Simulation summary

* Eu4Cl5F3 (P-43m): DFT (PBE) (remark: doubtful: it includes the strain energy of another functional's geometry) mixing enthalpy with respect to Fm-3m EuF2 and Fm-3m EuCl2 135.9 meV/atom